DFT results

At the PBE level, TaSF2 [P4/mmm] (remark: doubtful) shows an average DOS within approximately ±0.4 eV of the Fermi level of 0.444 states/eV per atom.
At the SCAN level, TiTa2VC2 [Pm] shows an average DOS within approximately ±0.4 eV of the Fermi level of 0.430 states/eV per atom.